First-principles data

We ran r²SCAN on the 36 Ga atoms in gallium zinc oxide (amorphous, 1 Ga per 1 Zn) (pristine, quenched model 3) (remark: not checked against measurements; a learned potential made the glass) and found that its mean initial-state ΔE_B(Ga 1s) for the 28 sites with Ga–O coordination number 4 (zero at the mean of all Ga sites) is 0.01 eV and its mean initial-state ΔE_B(Ga 1s) for the 8 sites with Ga–O coordination number 5 (zero at the mean of all Ga sites) is -0.03 eV.